Calculated properties

Within DFT-PBEsol, a neutral Sr vacancy (next to 5 Ga and 3 Ir) in Sr2IrGa2 (C2/m) (30-atom cell, from the pure elements) is found to have a defect formation energy of 2.46 eV.
H_O in cubic bismuth orthosilicate (I-43d) (1/24 substitution) was studied in r2SCAN+D4, where its total spin moment m_s of the cell equals 1 Bohr magnetons and its largest single-site spin moment (m_max) equals 0.185 Bohr magnetons.
Within optB86b-vdW, the (110) surface of HfIrCoAl (F-43m) (8.7 Å film) is found to have a work function Φ of 4.42 eV.
W_Ta in tetragonal Ir3TaLa2Si4 (P-4m2) (1/4 substitution) was studied in HISS, where its average DOS within approximately ±0.4 eV of the Fermi level equals 0.447 states/eV per atom.
Within DFT-HSE06, a (0001) surface slab of Pd4Sc3Mg2 (thickness t ≈ 9 Å (ordered-cell indices)) is found to have a calculated band gap of 0.00 eV.
Within r2SCAN+rVV10, neutral V_Te in tetragonal ordered CdS0.75Te0.25 (P-4m2) (32-atom supercell, referenced to the pure elements) (remark: doubtful: it includes the strain energy of another functional's geometry) is found to have a defect formation energy of 2.76 eV.
the orthorhombic CdNaAs (001) surface (Pnma) (8.0 Å thick film) was studied in PBEsol+D3(BJ), where its CBM depth below vacuum equals 3.02 eV.
the orthorhombic Au3Sb2 (010) surface (Ibam) (11.3 Å thick film) was studied in DFT-PBEsol, where its γ_surf equals 0.48 J/m².
orthorhombic La2OSe2 (Ibam) was studied in DFT-PBEsol, where its unit cell dimension a equals 6.464 Å, its lattice constant b equals 12.10 Å and its cell length c equals 6.010 Å.
Within PBEsol+DMFT, monoclinic GaPt3Fe (C2/c) is found to have a max. long-lived d moment (PM state) of 2.797 Bohr magnetons and a maximum instantaneous local moment of a d shell of 2.950 Bohr magnetons.
Neutral V_Ta (site 2 of 2) in tetragonal Ta3ZrC4 (I4/mmm) (32 atoms/cell) was studied in DFT-r2SCAN, where its average outward movement of the atoms coordinating the defect site equals 0.085 Å and its maximum host-atom displacement Δr_max equals 0.122 Å.
Within r2SCAN+SOC, the hexagonal CuBaSi (11-20) surface (P-6m2) (6.2 Å thick film) is found to have an average DOS within approximately ±0.2 eV of the Fermi level of 0.654 states/eV per atom.
A (100) surface slab of NiPdP (about 14 Å thick, orientation given in the ordered crystal's axes, with manganese in place of the outermost nickel) was studied in DFT-PBEsol, where its net magnetization equals 0.25 Bohr magnetons per atom.
Within DFT (LDA), the rhombohedral NiRhTi2Sb2 (11-20) surface (R3m) (4.2 Å thick film) is found to have an average DOS within approximately ±0.2 eV of the Fermi level of 0.821 states/eV per atom, a spin polarization around the Fermi energy of 54.96 % and a largest single-site spin moment (m_max) of 0.544 Bohr magnetons.
Within DFT-r2SCAN, neutral Sn_i in monoclinic Pt2SnNbS8 (C2/m) (24-atom supercell, referenced to the pure elements) (remark: doubtful: it includes the strain energy of another functional's geometry) is found to have a defect formation energy of 1.38 eV.
Within DFT-HSE06, the cubic FeCaBa2O6 (110) surface (Fm-3m) (11.5 Å thick film) is found to have a net magnetization of 0.40 Bohr magnetons per atom.